Simulation summary

| formula | space group | functional | average volume per atom [Å3/atom] |
|---|---|---|---|
| LiIn2PS2 | I-4m2 | PET-OMat-S (machine-learned potential) | 24.4 |
| CaZnSSe | Pmm2 | r2SCAN | 26.6 |
| CaScGa | P6_3/mmc | PBEsol | 22.8 |
| LiRh2Si | Immm | PBEsol | 11.7 |